DFT results

According to LMBJ, ordered Lu₂In₀.₅Ga₀.₅N₃ [#10] (remark: doubtful) has an electron effective mass of 0.45 m_e.